[scalar-relativistic LDA] isolated neutral Pd–Ag atom pair, lowest electronic state found, unrestricted calculation (remark: unlike r2SCAN's): twice the total spin projection (2S_z) at 1 Å = 3